## α-cristobalite SiO2(101) slab bearing 4.9 single silanols (≡Si-OH) per square nanometer of surface, band of the bend of OH bonded to Si (mixed with the Si-O stretch of OH bonded to Si; motion of the slab's own bonds; the lower in wavenumber of 2 such; one mode per cell) at the reacting site before the step Hf-O-H* + SiMe3(NMe2) → Hf-O-SiMe3* + HNMe2 (earlier: HfCl4 binds at O-H and loses Cl as HCl, then H2O replaces the grafted group's Cl with OH, releasing HCl (three times)), in-plane cell area of 1.6 nm²
r2SCAN+rVV10 results
remark: not checked against measurements
IR intensity per cell from the dynamic dipole normal to the surface: 1.3 km/mol